With r2SCAN+D3(BJ), we obtain for C18H10Cl2N2O4 in P21/c (at 2 GPa) (remark: doubtful: a label or description may not fit the structure that was computed) a shortest distance from H to its first shell of neighbours of 1.076 Å and a longest distance from H to its first shell of neighbours of 1.089 Å.